BaO, (10-10) film, about 8 Å thick by PBEsol+SOC => theoretical smallest valence-to-conduction band gap at the same k-point 1.832 eV
alpha-RuP4(010) slab, 9.3 Å thick layer by HSEsol => theoretical smallest valence-to-conduction band gap at the same k-point 1.174 eV [expt.: bulk RuP4 (r, CdP4 type, P21/c): band gap = 0.38 eV (powder, 300 to 500 K, thermal gap, twice the resistivity activation energy, resistivity vs temperature)]
Zn3HgS3Te(11-20) slab (P3m1), 6.0 Å thick layer by HSE => theoretical smallest valence-to-conduction band gap at the same k-point 2.573 eV
CdTlAsBr6 (P312) by HSE => theoretical smallest valence-to-conduction band gap at the same k-point 3.485 eV
ZnHgS2(010) slab (Cm), 9.8 Å thick layer by HISS => theoretical smallest valence-to-conduction band gap at the same k-point 2.611 eV
Ta2Se3(010) slab (P21/m), 5.0 Å thick layer by HSE12 => theoretical smallest valence-to-conduction band gap at the same k-point 1.195 eV
RbAlSbH (R3m), (11-20) surface, 17.5 Å film by HSE => theoretical smallest valence-to-conduction band gap at the same k-point 2.043 eV
In3Ga5Se4S4 (Pm), sheet, 1 layer by HISS => theoretical smallest valence-to-conduction band gap at the same k-point 3.057 eV, direction-averaged hole mass mh (harmonic mean) 2.914 m_0